Simulation summary

Compound; Symmetry; Case; lab value; Functional; Remark; Result
monoclinic NbTe2(10-1)/cubic CdSe(110) interface; -; -; -; r²SCAN+rVV10; this method failed a lab check: work of separation; work of separation 0.153 J/m²
tetragonal Rb2HgO2(001)/cubic CsPbBr3(110) interface, lattice match 2; -; -; -; r²SCAN+rVV10; -; "work of separation 0.117 J/m²; shortest distance across 3.44 Å; interface dipole -0.560 eV"
tetragonal MgF2(100) contacted by CrB-type NiB(010); -; -; -; r²SCAN+rVV10 with HSE06 band edges; this method failed a lab check: a barrier's change between two metals on one substrate; "electron barrier 2.92 eV; hole barrier 6.71 eV"
Fm-3m Ir(110) on Pnma YAlO3(001); -; -; -; r²SCAN+rVV10; this method failed a lab check: work of separation; work of separation 2.15 J/m²
cubic SrO(100) deposited on cubic CdS(100); -; -; -; r²SCAN+rVV10 with HSE06 band edges; -; "valence offset (film less substrate) -0.549 eV; conduction offset (film less substrate) 2.12 eV"
rhombohedral CuInO2(01-12)/zircon-type HfSiO4(100) interface; -; -; -; r²SCAN+rVV10; -; "work of separation 1.45 J/m²; shortest distance across 2.26 Å; interface dipole -0.958 eV"
tetragonal LaOF(100) deposited on cubic BeS(110); -; -; -; r²SCAN+rVV10 with HSE06 band edges; -; "valence offset (film less substrate) -0.811 eV; conduction offset (film less substrate) 1.50 eV"
Er2CuAl3; R-3m; -; -; r²SCAN+rVV10; -; "work of adhesion to Mg(0001) by r2SCAN+rVV10 1.90 J/m²; wetting ratio with Mg(0001) by r2SCAN+rVV10 1.34"
In0.5Al0.5As/In0.5Al0.5As0.9375Sb0.0625 on InP(001); -; -; -; HSE06 with spin–orbit coupling; -; "electron barrier from the first layer into the second -0.0468 eV; hole barrier from the first layer into the second -0.116 eV; calculated first layer's gap 1.43 eV; calculated second layer's gap 1.27 eV"
Pb(111)/single-layer PdS2 junction; -; -; -; r²SCAN+rVV10 with HSE06 band edges; this method failed a lab check: a barrier's change between two contacts, against spectra; "electron barrier 0.445 eV; hole barrier 1.79 eV"
Fe(110) bonded to LaAlO3(10−14) (rhombohedral perovskite type); -; -; -; r²SCAN+rVV10 with HSE06 band edges; -; electron barrier 1.33 eV
AlN/Al0.875Ga0.125N heterostructure grown on Al0.9375Ga0.0625N(0001); -; -; -; HSE06 with spin–orbit coupling; -; "electron barrier from the first layer into the second -0.259 eV; calculated first layer's gap 5.60 eV; calculated second layer's gap 5.29 eV"
F-43m BP(110) on F-43m BeTe(110); -; -; -; r²SCAN+rVV10 with HSE06 band edges; -; "valence offset (film less substrate) 0.217 eV; conduction offset (film less substrate) -0.216 eV"
Pt(111)/single-layer GaTe junction; -; -; -; r²SCAN+rVV10 with HSE06 band edges; this method failed a lab check: a barrier's change between two contacts, against spectra; "electron barrier 0.946 eV; hole barrier 1.18 eV"
TiO2(112) [I41/amd]/tetragonal Si3Ge(110) [diamond structure (100)] interface; -; -; -; r²SCAN+rVV10; -; "shortest distance across 1.71 Å; interface dipole 0.396 eV"
Al0.1875Ga0.8125N/In0.125Al0.375Ga0.5N heterostructure grown on Al0.1875Ga0.8125N(0001); -; -; -; HSE06 with spin–orbit coupling; -; "electron barrier from the first layer into the second -0.176 eV; calculated first layer's gap 3.60 eV"
bcc Nb(111)/trigonal La2O3(0001) interface; -; -; -; r²SCAN+rVV10; -; "shortest distance across 2.09 Å; interface dipole 1.37 eV"
orthorhombic RuSb2(010)/hexagonal MoSe2(0001) interface; -; -; -; r²SCAN+rVV10; -; "work of separation 0.350 J/m²; shortest distance across 3.52 Å; interface dipole -0.0449 eV"
Immm Ti3B4(001) on P63/mmc Dy(0001); -; -; -; r²SCAN+rVV10; -; "work of separation 2.40 J/m²; shortest distance across 3.10 Å; contact potential 0.648 eV"
cubic Ir(100)/perovskite YScO3(100) interface, lattice match 2; -; -; -; r²SCAN+rVV10; -; "shortest distance across 2.05 Å; interface dipole 1.95 eV"
rock salt strontium polonide; -; -; density 6.3 g/cm³ (halite type); r²SCAN; -; "density 6.11 g/cm³; energy above competing phases -370 meV/atom; cohesive energy 3.76 eV/atom"
tetragonal MgAs4(101)/TiO2(100) [P42/mnm] interface; -; -; -; r²SCAN+rVV10; -; "work of separation 0.604 J/m²; shortest distance across 1.93 Å; interface dipole -0.845 eV"
fcc Cu(111)/hexagonal Ti2InN(0001) interface; -; -; -; r²SCAN+rVV10; -; "work of separation 4.28 J/m²; shortest distance across 2.41 Å; contact potential 0.0147 eV"
P21/m MoTe2(001) on Fd-3m ZnRh2O4(111); -; -; -; r²SCAN+rVV10 with HSE06 band edges; this method failed a lab check: a barrier's change between two metals on one substrate; "electron barrier 1.76 eV; hole barrier 1.18 eV"
cubic VH2(111)/hexagonal AlN(10-10) interface; -; -; -; r²SCAN+rVV10; this method failed a lab check: work of separation; work of separation 2.25 J/m²
CdZn4S5; I-4; partner: Ag(001); -; r²SCAN; -; work of adhesion to Ag(001) by r2SCAN 0.48 J/m²
cubic InAs(110)/orthorhombic GaO2H(100) interface; -; -; -; r²SCAN+rVV10; -; "work of separation 0.633 J/m²; shortest distance across 2.30 Å; interface dipole -0.109 eV"
cubic BaSnO3(100)/tetragonal AgIn5Se8(001) interface; -; -; -; r²SCAN+rVV10; -; "work of separation 0.721 J/m²; shortest distance across 2.39 Å; interface dipole 0.328 eV"
interface between Al3W and a-HfO2; -; -; -; r²SCAN; a learned potential made the glass; "work function of the parted electrode 4.21 eV; unrelaxed work of separation 2.05 J/m²"
SrSnO3/PbHfO3 on PbHfO3(001); -; -; -; a dielectric-dependent hybrid with spin–orbit coupling; -; "hole barrier from the first layer into the second -1.34 eV; calculated first layer's gap 4.01 eV; calculated second layer's gap 3.48 eV"
P63/mmc Co(10-10) on Pm-3m ScAl3(100); -; -; -; r²SCAN+rVV10; -; "work of separation 3.61 J/m²; shortest distance across 2.31 Å; contact potential 0.434 eV"
cubic Ar(110) deposited on HfO2(011) [Pbca], lattice match 2; -; -; -; r²SCAN+rVV10 with HSE06 band edges; -; "valence offset (film less substrate) -3.83 eV; conduction offset (film less substrate) 0.569 eV"